DFT results

- bare amorphous InGaZnO4, Cl atom (bonded to 2 Zn of the surface) of reacted SiMe3Cl (split into C3H9Si (on O) and Cl (on Zn)), coverage 0.86 per nm²: PBEsol ΔSCF on r²SCAN+rVV10 geometries (remark: not checked against measurements; one small patch, and a learned potential made the glass; other products may be lower) Cl 2p3/2 core-level shift vs. Si-bonded Cl in gaseous Me3SiCl -0.68 eV
- 2-atom Al nanocluster on the (0001) face of 4H-SiC, with one hydrogen atom bound to each outermost silicon atom, lowest-energy structure found, unreacted with the surface: rev-vdW-DF2 (remark: the same calculation in r2SCAN+rVV10 missed its lab check; a cluster changed between flat and heaped in this method) Eb/n relative to isolated adatoms (positive = attractive) 0.65 eV, reaction energy for cluster(N) → cluster(N−1) + isolated adatom, all adsorbed 1.29 eV, excess energy per atom relative to the bulk metal 2.30 eV, binding energy per atom relative to free atoms (positive = bound) 1.04 eV
- one added water molecule (whole or as two hydroxyls) in amorphous In-Ga-Zn oxide (In:Ga:Zn = 2:3:1), at a site beside a void where it rests at charge 0 as two hydroxyls, with O bonded to In at 2.09 Å, In at 2.21 Å, and O bonded to Zn at 1.94 Å, In at 2.14 Å: HSE06 (remark: a learned potential made the glass; not checked against measurements, and a related check on crystals missed; one site in one model) energy change on splitting the molecule into two hydroxyl groups -0.52 eV
- AlMe2Cl adsorbed on Si(100)-(2×1), with one OH and one H on each dimer, and every OH on the same side of the row, coverage 0.85 per nm², intact: RPBE-D3//r²SCAN+rVV10 (remark: not checked against measurements) adsorption energy relative to half a free dimethylaluminium chloride molecule, [AlMe2Cl]2 -0.75 eV
- single Ni atom adsorbed on Al(111): RPBE (remark: the same calculation in r2SCAN+rVV10 missed its lab check on barriers) lowest-barrier direction's hop activation energy 0.066 eV, adatom–surface atom exchange barrier, Eex 0.255 eV
- hydroxylated hexagonal La₂O₃(0001) surface at a coverage of 10.0 OH nm⁻², C atom (in C9H17N2Zr; bonded to 3 H and N; one of 4 alike) of the adsorbed product of the step O-H* + ZrCp(NMe2)3 → O-Zr(C5H5)(NMe2)2* + HNMe2, θ = 0.83 nm⁻²: HSE06 ΔSCF on r²SCAN+rVV10 geometries (remark: not checked against measurements; one of several forms of this termination; the surface is metastable, as it has a lower form; the product may have lower forms; a little less sure, as it converged slowly) XPS chemical shift of C 1s relative to carbon bonded to 3 H and N in gaseous cyclopentadienyl tris(dimethylamino)zirconium -1.73 eV
- CH₂C(CH)OH on Ru(10-11): rev-vdW-DF2 nearest-neighbour C_ads–Ru_surf distance 2.05 Å, nearest-neighbour H_ads–Ru_surf distance 1.98 Å, maximum C-H bond length within the adsorbate 1.15 Å, longest intra-adsorbate C-C bond length 1.46 Å, C–O bond distance in the adsorbate 1.36 Å, O–H bond distance in the adsorbate 0.98 Å
- interstitial H near the interface of pseudomorphic Ge on Si(001), 2.7 Å into the Si from interface 1, bonded to 1 Ge + 1 Si at charge +1, bonded to 1 Si at charge -1, Fermi level at the VBM of Ge, against H2 molecules: HSE06 (remark: one site in one model; its depth differs with its charge; not checked against measurements) defect formation energy in charge state +1 1.79 eV
- Si adatom on HfSi(110) (FeB-type, Hf/Si-terminated), unreconstructed surface: RPBE + transition-state theory with r²SCAN vibrations (remark: the same calculation in r2SCAN missed its lab check on pure metals' adatoms; another, rearranged cut of this plane is lower; this ideal face wouldn't be stable in equilibrium) base-10 logarithm of the defect diffusion coefficient (cm²/s) across [001] at 300 °C -13.0
- Cu (#225), Cu-site Li at the (111) ESF: RPBE on r²SCAN geometries (remark: not checked against measurements) E_seg at the site nearest the fault plane, negative for binding -0.006 eV, minimum segregation energy among sites near the fault, negative if attractive -0.012 eV
- bimolecular gas-phase insertion step SiH₂ + RhCl(PF₃)₂ → Rh(SiH₂Cl)(PF₃)₂: transition-state theory with Eckart tunneling on CCSD(T)//ωB97X-D3(BJ) (remark: the same calculation in ωB97M-V missed its lab check on rates; in ωB97M-V at 300 °C it's limited by collisions, so only an upper bound; overstated, as the saddle lies below the reactants; may be far slower at low pressure; its basis overbinds saddles with such heavy atoms, so the barrier is probably too low) log10 k at 100 °C (high-pressure limit, k in cm³ molecule⁻¹ s⁻¹) -9.4, log10 k at 200 °C (high-pressure limit, k in cm³ molecule⁻¹ s⁻¹) -9.3, log10 k at 300 °C (high-pressure limit, k in cm³ molecule⁻¹ s⁻¹) -9.3, log10 k at 400 °C (high-pressure limit, k in cm³ molecule⁻¹ s⁻¹) -9.2
- Hf₀.₅Zr₀.₅O₂ + 6.25 at.% Ge (cation basis), orthorhombic Pbca, antipolar, film constrained in plane to the (001) net of the polar phase, biaxially strained by -1%, own lowest-energy orientation, alloy modeled by one Hf₁₅Zr₁₅Ge₂O₆₄ SQS: LDA (remark: not checked against measurements) computed E_gap (counting any defect levels) 3.43 eV
- TiAl₂ (#65), Al_Ti-V_Ti pair, with lattice parameters ordered a < b: PBEsol (remark: the same calculation in r2SCAN missed its lab check on diffusion in compounds) effective formation energy at 300 °C and exact stoichiometry 2.40 eV
- amorphous In-Ga-Zn-O (In:Ga:Zn = 2:1:2), Zn atom (bonded to 5 O; 3.84 Å from the defect) at an O vacancy holding one H (charge +1; as H on metal; the missing O was bonded to 1 In, 1 Ga and 1 Zn; nearest metals Ga at 1.8 Å, Zn at 1.9 Å, In at 2.2 Å, In at 3.5 Å and Ga at 3.5 Å): LAK on r²SCAN geometries (remark: such values missed their lab check; a learned potential made the glass) C_Q(⁶⁷Zn) 6.5 MHz
- the gas-phase reaction Pd(hfac)2 + H2 → PdH(hfac) + Hhfac, hfac: hexafluoroacetylacetonato: ωB97M-V absolute value of the TS imaginary frequency 539 1/cm, breaking H-H bond length in the transition state 0.918 Å, TS Pd-O bond distance (cleaving bond) 2.989 Å, d(O-H) of the forming bond in the transition state 1.475 Å, d(Pd-H) of the forming bond in the transition state 1.636 Å
- fluorine-terminated wurtzite ZnO(0001) with 5.6 F/nm² in bridging sites, after HF adsorption at 3.7 molecules/nm², removal of one surface atom as ZnF2(g), periodic surface cell, 1.08 nm² in area: rev-vdW-DF2//r²SCAN+rVV10 (remark: not checked against measurements; a rebuilt layer, which a real surface needn't reach; an upper bound; the polar slab has an unscreened field) ΔE_rem (minimum over sites found, any ligands supplied by the surface) 3.48 eV
- OH-terminated a-MoO₃ (4.1 OH/nm²) as a model for molybdenum native oxide, reaction O-H* + Hf(NMe2)4 → O-Hf(NMe2)3* + HNMe2 (Hf(NMe2)4 = tetrakis(dimethylamido)hafnium) at a full inhibitor layer of aniline (bound by aniline + OH* → C6H6N* + H2O; 2.7 per nm²), less one molecule per cell,, 1.46 nm² of surface per supercell: optB88-vdW//r²SCAN+rVV10 (remark: not checked against measurements; from a constrained structure, not a true saddle; one patch of a glass that a learned potential made; the true top may be higher) TS energy relative to separated reactants -1.57 eV, reaction barrier from the adsorbed state 0.37 eV
- aqueous-phase Si-Si bond-breaking reaction of HF₂⁻ with the SiF-Si dimer of a nine-atom Si(100) cage saturated with hydrogen (a cluster model of silicon), microsolvated by 3 extra waters, 1 mol/L etchant, associative route: ωB97M-V/SMD//B3LYP-D4 (remark: this method missed its lab check) gas-phase ΔEel part of the activation Gibbs energy at 25 °C -76.1 kJ/mol, continuum solvation contribution to ΔG‡ at 25 °C 84.6 kJ/mol, zero-point energy contribution to the Gibbs free energy of activation at 25 °C -4.5 kJ/mol, ΔH‡_thermal (25 °C, excl. ZPE) 0.6 kJ/mol, ΔG‡ − ΔH‡ at 25 °C (entropic term, −TΔS‡) 53.5 kJ/mol
- the gas-phase reaction HfCl4 + Si(OH)(OSiH3)3 → Hf(OSi(OSiH3)3)Cl3 + HCl, second reactant: a molecular model of a lone silanol; surface modeled: silica: ωB97M-V//ωB97X-D3(BJ) (remark: another of the model's groups binds in the highest saddle, which may lie too low) Eckart κ(T) for the highest transition state at T = 100 °C 1, Eckart κ(T) for the highest transition state at T = 200 °C 1, Eckart κ(T) for the highest transition state at T = 300 °C 1, Eckart κ(T) for the highest transition state at T = 400 °C 1
- N occupying the oxygen site in amorphous 10:1:1 In-Ga-Zn oxide, site average: DD-PBE0 (remark: a learned potential made the glass; not checked against measurements, and a related check on crystals missed; a single hole may be bound too weakly) effective electron–electron correlation energy U 0.03 eV
- oxygen interstitial defect in amorphous In-Ga-Zn oxide of metal composition In:Ga:Zn = 2:1:3, at a site where it rests at charge 0 as a peroxide ion, with O bonded to Zn at 1.95 Å, Zn at 2.13 Å, In at 2.24 Å, and O bonded to Zn at 2.02 Å, Ga at 2.16 Å, Zn at 2.47 Å, Fermi level at the conduction band minimum, against ½O2: DD-PBE0 (remark: a learned potential made the glass; not checked against measurements, and a related check on crystals missed; one site in one model; includes a lasting rearrangement of the glass) formation energy in charge state -2 -1.00 eV
- gaseous Si(nBu)Cl2, name: butyldichlorosilicon: CCSD(T)//ωB97X-D3(BJ) (remark: not checked against measurements) VIE 8.14 eV, adiabatic IE 6.78 eV, electron affinity (vertical) 1.32 eV, VDE of the anion 3.00 eV
- gas-phase reaction MoO₂I₂ + CH₃OH → MoO₂(CH₃O)I + HI: ωB97X-D3(BJ) Mo–I interatomic distance for the bond that reacts in the first reactant 2.57 Å, MBO of the reacting Mo–I bond in reactant 1 1.12, Hirshfeld charge of Mo in the first reactant 0.75 e, separation between the H and O atoms of the second reactant's reacting bond 0.96 Å, H-O Mayer BO (reacting bond, reactant 2) 0.98
- dissociative electron capture by gaseous TeHCl to give TeCl + H⁻: PBE0-D3(BJ)//ωB97X-D3(BJ) (remark: not checked against measurements) thermochemical reaction threshold ΔE(0 K) 1.92 eV